DFT (PBEsol) gives Si5Ge3SnC [Cm] a formation energy of 0.2 eV per atom.
DFT (PBEsol) predicts that Ti5SiCN3 [Imm2] has a formation energy of -1.2 eV per atom.
PET-OMat-S (machine-learned potential) gives Hf2VS4Te2 [C2/m] (remark: doubtful: it includes the strain energy of another functional's geometry) a formation energy of -1.1 eV per atom.
PET-OMat-S (machine-learned potential) predicts that HfTi4MoN6 [C2/m] has a formation energy of -1.5 eV per atom.
hybrid DFT (HSE06) predicts that W2Ni3IrCo2 [Pm] (remark: doubtful: the cells may be in different spin or electronic states, so their differences needn't come from the stated change) has a formation energy of 0.2 eV per atom.
OFR2 predicts that Mg6Pt2Ag [P-3m1] (remark: doubtful: it includes the strain energy of another functional's geometry) has a formation energy of -0.5 eV per atom.
hybrid DFT (HSE06) gives Y5Ir2Sb [I4/mcm] a formation energy of -0.9 eV per atom.
SCAN+rVV10 predicts that LaGaSbBi [C222_1] (remark: doubtful: it includes the strain energy of another functional's geometry) has a formation energy of -0.7 eV per atom.
hybrid DFT (HSE06) predicts that Fr2TeS2 [Cmc2_1] has a formation energy of -0.8 eV per atom.
DFT-LDA predicts that Hf2TiMoN2 [Amm2] (remark: doubtful: it includes the strain energy of another functional's geometry) has a formation energy of -1.3 eV per atom.
PET-MAD-S 1.6 (machine-learned potential) gives Sn3CuAg2 [R-3c] a formation energy of 0.1 eV per atom.
DFT-LDA gives Cs3Au2Br [P4/mmm] (remark: doubtful: it includes the strain energy of another functional's geometry) a formation energy of -0.8 eV per atom.
AM05 gives Ba3SrO4 [Amm2] a formation energy of -2.6 eV per atom.
hybrid DFT (HSE06) predicts that Al2Mo5 [R-3m] has a formation energy of -0.1 eV per atom.
DFT (r2SCAN) predicts that TiHfZr7 [P-6m2] has a formation energy of 0.0 eV per atom.
PET-MAD-S 1.6 (machine-learned potential) predicts that ordered CdS0.2Te0.8 [C2/m] has a formation energy of -0.5 eV per atom.
PET-OMat-S+D3(BJ) (machine-learned potential) predicts that a sheet of CaBiBS4 [C2/m] (1 layer) has a formation energy of -0.9 eV per atom.
DFT-LDA predicts that In5Sn [R32] (remark: doubtful: it includes the strain energy of another functional's geometry) has a formation energy of 0.0 eV per atom.
r²SCAN+rVV10 gives InRhBr6 [C2] (remark: doubtful: it includes the strain energy of another functional's geometry) a formation energy of -1.0 eV per atom.
DFT (r2SCAN) predicts that Y4Pt6ZnPdCd4 [Cm] has a formation energy of -0.9 eV per atom.
SevenNet-0+D3(BJ) (machine-learned potential) gives keatite (silica) [P4_32_12] (remark: doubtful: it relaxed to a cell whose proportions differ from the given one's by over 8%) a formation energy of -2.9 eV per atom. When SiO2 (trigonal, P3121) is measured, the formation enthalpy is -910.86 kJ/mol (298 K).
DFT (r2SCAN) predicts that CoRuNi2Si2 [Pmn2_1] has a formation energy of -0.5 eV per atom.
DFT-LDA gives Sn2GeSi [P21/m] (remark: doubtful: it includes the strain energy of another functional's geometry) a formation energy of 0.1 eV per atom.
DFT (r2SCAN) gives Mg2Cd2S2TeSe [Pm] a formation energy of -1.1 eV per atom.